Crystal & System & Functional & Al–N separation for the bond created by the reaction [Å] & Al-N MBO (bond formed on reaction) \\
\hline
product complex of the gas-phase ligand exchange SiH(N(CH3)2)3 + Al(CH3)3 → SiH(CH3)(N(CH3)2)2 + Al(N(CH3)2)(CH3)2 & 2S+1 = 1 & ωB97X-D3(BJ) & 1.83 & 0.97 \\